Calculated properties

## an O vacancy near the interface of amorphous La2O3 on amorphous SiO2, 1.5 Å into the amorphous La2O3 from interface 2, at a site bonded to 4 La
HISS results
remark: one site in one model; the glass itself may hold the carrier; the defect moves or rebonds away from this site; not converged with the cell's size; the same calculation in HSE06 missed its lab check
0/-1 trap level above the valence band edge of amorphous La2O3: 4.46 eV

## V_O + H near the interface of a-La2O3 on a-HfO2, 0.5 Å into the amorphous HfO2 from interface 1
r2SCAN meta-GGA results
remark: one site in one model; the passivant doesn't stay bonded at the defect; includes a wider rearrangement of the stack; the same calculation in HSE06 missed its lab check
+3/+1 trap level above the valence band edge of amorphous La2O3: 1.88 eV